DFT results

* platinum dialuminide [No. 225], migration of the carbon interstitial, stable configuration: substitutional C on the Pt sublattice plus the ejected Pt atom: r²SCAN+rVV10 + harmonic transition-state theory on rescaled r²SCAN geometries and vibrations (remark: not checked against measurements; the lowest interstitial has a host atom off its site, which may take a high barrier to reach; in the undisturbed crystal it would dissolve less, bind to vacancies more strongly and perhaps move faster) log10 of the diffusivity in m²/s (100 °C) -29.4, log10 of the diffusivity in m²/s (400 °C) -19.6, log10 of the diffusivity in m²/s (800 °C) -15.0, activation energy of diffusion (Arrhenius slope at 400 °C) 1.64 eV, log10 of the diffusion prefactor D0 in m²/s (400 °C) -7.3
* iridium monosilicide [No. 62], migration of the argon interstitial, path through substitutional Ar formed by Si kick-out, along the minimum-D direction [001]: r²SCAN + harmonic transition-state theory (remark: not checked against measurements; the small cell strains the interstitial, raising its energy; the small cell strains the saddle, raising its energy; one saddle of the network is mostly a move of host atoms, with an assumed prefactor; a lower path may have been missed; most of the impurity would be trapped at vacancies, so a measured diffusivity would be lower) log10 of the diffusivity in m²/s (100 °C) -50.5, log10 of the diffusivity in m²/s (400 °C) -30.7, log10 of the diffusivity in m²/s (800 °C) -21.5, activation energy of diffusion (Arrhenius slope at 400 °C) 3.29 eV, log10 of the diffusion prefactor D0 in m²/s (400 °C) -6.1
* single B atom inserted into amorphous TaN, averaged over cells, tunneling neglected: PBEsol + harmonic transition-state theory on rescaled r²SCAN geometries and vibrations (remark: not checked against measurements; the glass itself settled at a site, which makes this unsure; a most stable site has a host atom moved to another place, and a lower one may have been missed; for H in metallic glasses such barriers are mostly above the measured ones; a learned potential made the glass; may be off by several orders of magnitude) log10 of the diffusivity in m²/s (25 °C) -59.4, log10 of the diffusivity in m²/s (100 °C) -48.8, log10 of the diffusivity in m²/s (400 °C) -30.0
* purple plague [No. 225], migration of the phosphorus interstitial, stable configuration: substitutional P on the Au sublattice plus the ejected Au atom: PBEsol + harmonic transition-state theory on rescaled r²SCAN geometries and vibrations (remark: not checked against measurements; the lowest interstitial has a host atom off its site, which may take a high barrier to reach; in the undisturbed crystal it would dissolve less, bind to vacancies more strongly and perhaps move faster; most of the impurity would be trapped at vacancies, so a measured diffusivity would be lower; reaching this path from the most stable site may cost more) log10 of the diffusivity in m²/s (100 °C) -20.8, log10 of the diffusivity in m²/s (400 °C) -14.5, log10 of the diffusivity in m²/s (800 °C) -11.5, activation energy of diffusion (Arrhenius slope at 400 °C) 1.05 eV, log10 of the diffusion prefactor D0 in m²/s (400 °C) -6.6
* an extra O atom in amorphous WSi2, mean over cells, no tunneling: RPBE + harmonic transition-state theory on rescaled r²SCAN geometries and vibrations (remark: not checked against measurements; the glass itself settled at a site, which makes this unsure; the glass itself settled at a saddle, which makes this unsure; for H in metallic glasses such barriers are mostly above the measured ones; a learned potential made the glass; may be off by several orders of magnitude) log10 of the diffusivity in m²/s (25 °C) -45.5, log10 of the diffusivity in m²/s (100 °C) -37.7
* an extra O atom in amorphous ZrB2, mean over cells, no tunneling: RPBE + harmonic transition-state theory on rescaled r²SCAN geometries and vibrations (remark: not checked against measurements; a most stable site has a host atom moved to another place, and a lower one may have been missed; mostly host atoms move at a saddle, so the prefactor is poor; a cell of the glass isn't fully settled; the settled glass's own saddles weren't calculated, which makes the barrier unsure; for H in metallic glasses such barriers are mostly above the measured ones; a learned potential made the glass; may be off by several orders of magnitude) log10 of the diffusivity in m²/s (25 °C) -50.1, log10 of the diffusivity in m²/s (100 °C) -41.3, log10 of the diffusivity in m²/s (400 °C) -25.9
* titanium disilicide [No. 63], migration of the phosphorus interstitial, in its stable configuration P displaces Si and occupies its site, along [001], where diffusion is fastest: r²SCAN + harmonic transition-state theory (remark: not checked against measurements; the lowest interstitial has a host atom off its site, which may take a high barrier to reach; in the undisturbed crystal it would dissolve less, bind to vacancies more strongly and perhaps move faster; one saddle of the network is mostly a move of host atoms, with an assumed prefactor; a lower path may have been missed; most of the impurity would be trapped at vacancies, so a measured diffusivity would be lower; reaching this path from the most stable site may cost more) log10 of the diffusivity in m²/s (100 °C) -18.9, log10 of the diffusivity in m²/s (400 °C) -13.7, log10 of the diffusivity in m²/s (800 °C) -11.4, activation energy of diffusion (Arrhenius slope at 400 °C) 0.85 eV, log10 of the diffusion prefactor D0 in m²/s (400 °C) -7.4
* molybdenum phosphide [No. 187], migration of the nitrogen interstitial, fast-diffusion direction, parallel to the (001) plane: r²SCAN+rVV10 + harmonic transition-state theory on rescaled r²SCAN geometries and vibrations (remark: not checked against measurements; most of the impurity would be trapped at vacancies, so a measured diffusivity would be lower) log10 of the diffusivity in m²/s (100 °C) -36.2, log10 of the diffusivity in m²/s (400 °C) -22.8, log10 of the diffusivity in m²/s (800 °C) -16.5, activation energy of diffusion (Arrhenius slope at 400 °C) 2.24 eV, log10 of the diffusion prefactor D0 in m²/s (400 °C) -6.0